HfZrB4 (Pmmm); r²SCAN; hafnium electric field gradient (V_zz) 10.6 ×10²¹ V/m²; Hf quadrupolar asymmetry parameter η_Q 0.11; absolute value of the nuclear quadrupole coupling constant of hafnium 862 MHz; highest-frequency Hf NQR line 184 MHz; zirconium electric field gradient (V_zz) 4.22 ×10²¹ V/m²; Zr quadrupolar asymmetry parameter η_Q 0.09
SrY2Ag2Al7 (R-3m); r²SCAN; strontium electric field gradient (V_zz) 3.35 ×10²¹ V/m²; Sr quadrupolar asymmetry parameter η_Q 0.00; absolute value of the nuclear quadrupole coupling constant of strontium 24.7 MHz; highest-frequency Sr NQR line 4.12 MHz; yttrium electric field gradient (V_zz) 2.44 ×10²¹ V/m²; Y quadrupolar asymmetry parameter η_Q 0.00